* InGaP2 [Cmmm, No. 65]: GGA-PBEsol mean atomic volume 23.9 Å³ per atom
* Ce4Mn4SiGe3 [I4mm, No. 107], under an applied pressure of 15 GPa: MACE-MPA-0 (machine-learned potential) (remark: without LO-TO splitting) highest Γ-point phonon frequency 390 cm-1